Computed values

Crystal & Symmetry & System & Method & Remark & Result \\
\hline
[Sc(NO3)(OH)(H2O)4]+ in aqueous media & - & pentagonal bipyramidal, singlet, ligand bound by 2 O; ligand, in any protonation state: nitrate & B3LYP-D4/C-PCM with 12 explicit outer waters & - & avg. d(Sc–O_ligand) 2.310 Å; mean bond length ⟨Sc–OH⟩ 2.002 Å; mean Sc–O(H2O) bond length 2.200 Å; number of hydrogen bonds donated to outer-sphere water molecules 7; number of hydrogen bonds accepted from outer-sphere water molecules 5 \\
antipolar o-ZrO2 (001) film (Pbca, freestanding, 6 cation layers thick) & - & indexed on a 10.1 × 5.3 × 5.1 Å cell, with 2 HF taken up on each face per 53 Å² cell & one-shot HSE06 on r2SCAN+rVV10 orbitals and geometries & not checked against measurements & surface energy (mean of both faces, relative to the crystal and free HF at 0 K) 0.1 J m⁻²; relative energy ΔE taking the bulk m-phase (P21/c) and isolated HF at 0 K as zero 76.8 meV per cation; energy of the uncleaved crystal above the bulk monoclinic phase (space group P21/c) 54.5 meV per cation \\
aqueous wet-etch step in which H3PO4 breaks the Si-Br bond of Si(SiH3)3-Br (a cluster model for silicon previously etched with a halogen) & - & 3 further explicit waters, etchant at 1 mol/L, associative path & PBE0-D3(BJ)/SMD//B3LYP-D4 & this method missed its lab check; the change with temperature is unreliable & log10 k (Eyring, per bond, k in s⁻¹, 80 °C, 1 M etchant) 6.8; log10 k (Eyring, per bond, k in s⁻¹, 160 °C, 1 M etchant) 6.1 \\
bare AlN(10-10) & - & C atom (in C4H12N2Sn; bonded to 3 H and N; C-N 1.47 Å; one of 2 alike) of reacted Sn(NMe2)4 (split into C4H12N2Sn (on Al and N), C2H6N (on Al and N) and C2H6N (on Al)), coverage 0.59 per nm² & r2SCAN+rVV10 & other products may be lower & shortest C-H bond distance 1.09 Å; longest C–H bond 1.10 Å; height above the topmost non-hydrogen atom of the adsorbate-free surface 2.9 Å \\
theta-aluminium oxide & - & V_Al center, on the Al site with 4 O neighbours at a mean 1.77 Å, net spin 2 μB at charge -1 and 1 μB at charge -2, in a metastable form at charge -2 & DD-r2SCAN & - & configuration-coordinate difference ΔQ between the q = -1 and q = -2 equilibrium geometries 1.57 amu^½ Å; peak atomic displacement for the -1/-2 charge-state pair 0.16 Å \\
alpha-gallium(III) nitride & - & nearest-neighbor N_i–N_i pair, charge 0, C1 symmetry, atom: the other of the defect's two N, with 2 N and 1 Ga as neighbours & r2SCAN meta-GGA & - & Einstein frequency along the stiffest axis (all other atoms fixed) 1167 cm⁻¹; ν̃_E (intermediate-stiffness axis, all other atoms fixed) 986 cm⁻¹; Einstein wavenumber along the softest principal axis (all other atoms fixed) 433 cm⁻¹ \\
amorphous indium zinc oxide with an atomic In:Zn ratio of 2:1 & - & O atom (bonded to 1 In and 3 Zn at 1.96 to 2.08 Å), defect-free, quenched sample 8 & r2SCAN meta-GGA & such values missed their lab check; a learned potential made the glass & NQCC C_Q for ¹⁷O -1.75 MHz; asymmetry parameter of the nuclear quadrupole interaction 0.87 \\
InGaZnO4 (R3m) with Sb on 25% of the Zn sites (3.1×10²¹ cm⁻³) & - & crystal with Ga and Zn in separate layers, periodic array of neutral dopants, at the undoped r2SCAN lattice, site symmetry 1, no spin-orbit coupling & r2SCAN meta-GGA & the same calculation in HSE06 missed its lab check; the host is distorted throughout the cell; another form is close in energy, and other methods may prefer it & electron optical mass parallel to c for the rigid-band host at equal carrier concentration 1.01 mₑ; optical effective mass perpendicular to the c axis (undoped host, rigid bands, same electron concentration) 0.561 mₑ \\
reconstructed clean β-Si3N4(0001) surface after adsorption of 6.0 HF molecules per nm² & - & 1.50 nm² cell & RPBE//r2SCAN+rVV10 & a rebuilt layer, which a real surface needn't reach & E_vac(modified) − E_vac(unmodified), each relative to the potential deep in the slab -0.30 eV \\
germanium & #227 & ordered As-for-Ge substitution (1 per 16 Ge sites), neutral Ge15As cell of symmetry F-43m & RPBE & - & average cell edge a reduced to the host unit cell 5.855 Å \\
bare anatase TiO2(001) surface & - & etch step HCl(g) → Cl (on 1 Ti) + H (on 1 O), with the surface's Ti-O parted (HCl splitting its H-Cl bond, starting over Ti and O), 1.28 nm² cell & HSE06-D3(BJ)//r2SCAN+rVV10 & not checked against measurements; the surface is metastable, as it has a lower form & reaction energy relative to the separated reactants -2.41 eV \\
low-cristobalite SiO2(101) (single-silanol coverage: 4.9 nm⁻²) & - & band of the O-H stretch of weakly hydrogen-bonded OH bonded to Si (the lower in wavenumber of 2 such; 2 modes per cell) at the reacting site before the step O-H* + SiMe2(NMe2)2 → O-SiMe(NMe2)2* + CH4, 1.6 nm² cell & r2SCAN+rVV10 & such values missed their lab check in r2SCAN+rVV10 & intensity-weighted ⟨ν̃_harm⟩ 3697 cm⁻¹; harmonic vibrational frequency upon H-to-D isotopic substitution 2693 cm⁻¹ \\
polar orthorhombic (Pca21) HfO2 with Sc on 12.5% of the cation sites and compensating vacancies on 3.12% of the O sites & - & (111) film at +2% biaxial strain, one quasi-random Hf28Sc4O62 cell, uniform polarization reversal through the tetragonal structure & HSE06 on r2SCAN+rVV10 geometries & not checked against measurements; the tetragonal structure is distorted & polarization switching barrier 39.0 meV per formula unit \\
gas-phase conversion of SiHCl2OH to SiCl2(OH)2 via protonolysis by H2O with release of H2 & - & - & transition-state theory with Eckart tunneling on r2SCAN-D4//ωB97X-D3(BJ) & the same calculation in ωB97M-V missed its lab check on rates & log10 rate constant (cm3 molecule-1 s-1, 100 °C, high-P limit) -30.0; log10 rate constant (cm3 molecule-1 s-1, 200 °C, high-P limit) -26.7; log10 rate constant (cm3 molecule-1 s-1, 300 °C, high-P limit) -24.5; log10 rate constant (cm3 molecule-1 s-1, 400 °C, high-P limit) -22.9 \\
ferroelectric orthorhombic hafnium dioxide & - & nearest-neighbor Ti_Hf–Si_Hf pair, charge +1, spin 1/2, about C1 symmetry, nucleus: Hf with 7 O at 2.08 to 2.25 Å, 3.64 Å from the atom with the most spin & HSE06 hybrid DFT & a lower, rearranged state exists; the electron may be partly the host's own; the isotropic part lacks core polarization & A_iso(¹⁷⁷Hf) -6.87 MHz; ¹⁷⁷Hf dipolar HFC A_dip (A∥ = A_iso + 2A_dip) 0.19 MHz \\
amorphous mixed oxide of indium, gallium and zinc in the atomic proportions 1:4:1 & - & O atom (neighbours Ga at 1.89 Å (which has 4 O), Ga at 1.96 Å (4 O), Ga at 1.98 Å (4 O), Zn at 2.19 Å (4 O); 3.83 Å from the defect) at an O vacancy (charge +2; the missing O was bonded to 3 Ga; nearest metals Ga at 2.4 Å, Ga at 2.8 Å, Ga at 2.9 Å, Ga at 3.2 Å and Ga at 3.3 Å) & HSE06 on r2SCAN geometries & such values missed their lab check; a learned potential made the glass; includes a lasting rearrangement of the glass & NQCC C_Q for ¹⁷O 3.51 MHz; asymmetry parameter of the nuclear quadrupole interaction 0.37 \\
amorphous In-Ga-Zn oxide (In:Ga:Zn = 10:1:1) & - & In atom (bonded to 6 O; 3.81 Å from the defect) at interstitial H (charge -1; as H on metal; nearest metals Zn at 1.8 Å, In at 1.9 Å, In at 2.9 Å, In at 3.3 Å and In at 3.4 Å) & LAK on r2SCAN geometries & such values missed their lab check, which had only other elements; a learned potential made the glass; the structure isn't a minimum in HSE06; usually not the lowest form at this charge & nuclear quadrupole interaction constant C_Q(¹¹⁵In) 227 MHz \\
amorphous In-Ga oxide (In:Ga = 1:5) & - & In atom (with a share of the trapped electrons; neighbours O at 2.14, 2.22, 2.23 and 2.31 Å; nearest metal Ga at 2.74 Å; 2.18 Å from the defect) at an O vacancy (charge 0; the missing O was bonded to 1 In and 2 Ga; nearest metals Ga at 1.6 Å, Ga at 2.1 Å, In at 2.2 Å, Ga at 3.0 Å and Ga at 3.3 Å) & LAK on r2SCAN geometries & such values missed their lab check, which had only other elements; a learned potential made the glass & nuclear quadrupole interaction constant C_Q(¹¹⁵In) -312 MHz; asymmetry parameter of the nuclear quadrupole interaction 0.26 \\
parallel bilayer of GaSe-type AlSe on ZrS2 sliding from AbC AbbA to AbC BccB stacking & - & sites lettered from the bottom, anions in capitals, strained to a common lattice & rev-vdW-DF2 & not checked against measurements; sensitive to the choice of valence shells & interlayer binding energy (in AbC AbbA stacking) 18.14 meV/Å²; interlayer sliding barrier for sliding away from AbC AbbA stacking 22.73 meV per unit cell; areal sliding barrier from AbC AbbA stacking 1.910 meV/Å^2; ΔEs per unit cell, starting from AbC BccB stacking 6.06 meV per unit cell; peak interlayer shear stress (out of AbC AbbA stacking) 387 MPa \\
hexagonal La2O3 & P-3m1 & N on O's site next to Zr on La's site, charge +1, spin 1/2, on the O site with 6 La at a mean 2.73 Å, about C1 symmetry, nucleus: La with 6 O at 2.36 to 2.81 Å and 1 N at 2.64 Å, 2.64 Å from the atom with the most spin & HSE06 hybrid DFT & this charge is never the stable one & N↑ − N↓ in the atom's Voronoi cell 0.039 electrons; Ns↑ − Ns↓ in the atom's PAW sphere 0.004 electrons; p-projected spin magnetization within the atom's PAW sphere 0.016 electrons; atomic d spin population ρd (PAW sphere) 0.008 electrons; f-projected spin magnetization within the atom's PAW sphere 0.005 electrons \\
HZO & #7 & nearest-neighbor V_O–Ga_Hf pair, on the O site with 2 Hf + 1 Zr neighbours at a mean 2.11 Å, net spin 1 μB at charge -2 and 0 μB at charge -3 & DD-r2SCAN & it has rearranged away from the named sites; the host also self-traps holes; such values missed their lab check & vertical PL energy, valence band hole captured by the defect at q = -3 4.76 eV \\
SiH4* → SiH3* + H* on Rh(111) already carrying 11.9 × 10¹⁴ F adatoms/cm² & - & 1.01 nm² cell & harmonic transition-state theory on r2SCAN+rVV10//rev-vdW-DF2 & the same calculation in rev-vdW-DF2 missed its lab check on clean surfaces' barriers; the slab's lower magnetic state isn't used & base-10 logarithm of the reaction probability per incident gas molecule at 300 °C, if not blocked by the layer -0.1 \\
amorphous In-Ga-Zn oxide (In:Ga:Zn = 3:1:1) & - & O atom (bonded to 1 In and 2 Zn; 2.65 Å from the defect) at an O vacancy holding one H (charge -1; as H on metal; the missing O was bonded to 3 In and 1 Zn; nearest metals In at 2.0 Å, Zn at 2.2 Å, In at 2.3 Å, In at 2.3 Å and Ga at 3.0 Å) & r2SCAN meta-GGA & such values missed their lab check; a learned potential made the glass; it may ionize in a larger cell; metals trap two of the electrons, and in HSE06 such forms are almost never as stable as charge +1; includes a lasting rearrangement of the glass & NQCC C_Q for ¹⁷O 4.12 MHz; asymmetry parameter of the nuclear quadrupole interaction 0.84 \\
gas-to-solid reaction forming one MoSi2(s) from Mo(C6H6)2(g) and 4 SiH2I2(g), with 2 C6H6(g), 2 SiI4(g) and 4 H2(g) as by-products & - & - & RPBE//rev-vdW-DF2 & this method missed its lab check, putting depositions too far uphill & electronic contribution to the reaction energy -2.97 eV; ΔrG at 200 °C, pi = 1 bar for every gas -4.40 eV; ΔrG at 300 °C, pi = 1 bar for every gas -4.67 eV; ΔrG at 400 °C, pi = 1 bar for every gas -4.95 eV \\